Simulation summary

compound, space group, theory, ΔH_f [eV atom⁻¹]
Zn₂(TeO₃)F₂, Pnma, r2SCAN, -1.8
Y₂Zr₄Al₃N₃, C2/c, r2SCAN, -1.2
NbFe₆Al₅, Immm, r2SCAN, -0.2
Pd₄In₃Ga, R3, r2SCAN, -0.6